* free-standing (101) slab of tetragonal (P42/nmc) ZrO2 with 6 cation layers, indexed with a = 3.6 Å, b = 3.6 Å, c = 5.2 Å, no adsorbates, Gd-doped in the second cation layer, 2 Gd on Zr sites and 1 O vacancy per 45 Å² cell: LDA on r2SCAN+rVV10 geometries (remark: not checked against measurements) dopant formation energy with bixbyite Gd2O3 as source and monoclinic ZrO2 as sink -0.653 eV per Gd, change in the vacuum level difference across the slab relative to the undoped slab (surface closer to the dopants minus surface farther away) -0.99 eV
* unsupported 6-cation-layer HfO2 (001) slab cleaved from the monoclinic P21/c phase, 2×1 cell, bare, doped with 2 Gd for Hf and 1 O vacancy per 53 Å² cell, dopants in the second cation layer: r2SCAN+rVV10 (remark: not checked against measurements; includes a move of the O vacancy to the surface) dopant formation energy with bixbyite Gd2O3 as source and monoclinic HfO2 as sink 0.387 eV per Gd, change in the vacuum level difference across the slab relative to the undoped slab (surface closer to the dopants minus surface farther away) -1.11 eV
* a free-standing (001) film of 6 cation layers cut from polar orthorhombic (Pca21) Hf0.5Zr0.5O2, polar axis c, Hf and Zr in alternate planes, 1×2 cell, with 2 × (OH⁻ added on the positive face and H⁺ added on the negative face), doped with 2 Gd for Hf and 1 O vacancy per 53 Å² cell, dopants in the outermost cation layer at the polarization's negative face: PBEsol on r2SCAN+rVV10 geometries (remark: not checked against measurements) dopant formation energy with bixbyite Gd2O3 as source and monoclinic HfO2 as sink -0.433 eV per Gd